First-principles data

## Na3H6NbO7 (R3), on the lattice of Na3H6VO7
PBE results
average electron effective mass: 0.62 m_0